Calculated properties

[r2SCAN] Mo in Im-3m, C-P pair (interstitial C and P on Mo's site), 108-site supercell, 3.54 Å apart, sharing 2 host neighbours, C beside 6 Mo (remark: not checked against measurements; the interaction reaches far, so further shells and periodic images may matter): binding energy (positive if they attract) = 0.111 eV
[RPBE on rescaled r2SCAN geometries] elemental ruthenium in P6_3/mmc, No. 194, substitutional-interstitial Mo-O pair (Mo on the Ru site), separated by 2.78 Å, 3 host atoms adjacent to both, 4 Ru around O, 96-site supercell (remark: not checked against measurements): binding energy (positive if they attract) = -0.003 eV